Formula	Case	Functional	Result
transition state of the gas-phase protolysis SiCl(CH3)2(N(CH3)2) + HCl → SiCl2(CH3)(N(CH3)2) + CH4	on the singlet potential energy surface	ωB97X-D3(BJ)	Si-C distance (breaking bond) 2.20 angstrom; Si-C Mayer bond order (breaking bond) 0.57; H-Cl distance (breaking bond) 1.80 angstrom; H-Cl Mayer bond order (breaking bond) 0.30; Si···Cl separation in the nascent bond 2.74 angstrom; MBO(Si···Cl) for the bond being formed 0.40
C-type Y₂O₃	Oᵢ-Al_Y associate, charge -2, C1 symmetry, local vibrational mode: the 3rd highest of 5, mainly a stretch of O-Al	r²SCAN	modal KE fraction (O neighbour, 1.80 Å from defect Al) 0.48; fraction of the mode's kinetic energy localized on the defect's Al atom 0.28; modal KE fraction (O neighbour, 1.83 Å from defect Al) 0.08; displacement angle θ relative to ⟨110⟩ (defect Al) 19 °